First-principles data

[learned potential, on a structure that it relaxed and DFT didn't] zirconium iron silicide (ZrFe₄Si₂) [Pnnm, No. 58], (110) facet, slab: large: COOH adsorption energy from a machine learning potential (structure relaxed with that potential, not DFT) = -1.93 eV, HCOO adsorption energy from a machine learning potential (structure relaxed with that potential, not DFT) = -3.29 eV, E_ads(COOH) − E_ads(HCOO) (MLIP energies, MLIP-relaxed geometry, no DFT relaxation) = 1.355 eV